Computed values

aqueous [Ru(C3H4N2)(H2O)5]³⁺, octahedral, doublet, ligand bound by 1 ring N, protonated at ring N; ligand, in any protonation state: pyrazole
functional: B3LYP-D4/C-PCM with 12 explicit outer waters
average Ru–N(ring) bond length: 2.011 Å
mean Ru–O(water) bond distance: 2.069 Å
hydrogen-bond number NHB (donor: solute, acceptor: outer waters): 10
number of hydrogen bonds accepted from outer-sphere water molecules: 0.00

[Ru(C2H4N4)(OH)(H2O)4]²⁺ complex in water, octahedral, doublet, ligand bound by 1 ring N, protonated at ring N; ligand, in any protonation state: 3-amino-1,2,4-triazole
functional: B3LYP-D4/C-PCM with 12 explicit outer waters
average Ru–N(ring) bond length: 2.023 Å
⟨r(Ru–OOH)⟩: 1.955 Å
mean Ru–O(water) bond distance: 2.105 Å
hydrogen-bond number NHB (donor: solute, acceptor: outer waters): 8
number of hydrogen bonds accepted from outer-sphere water molecules: 2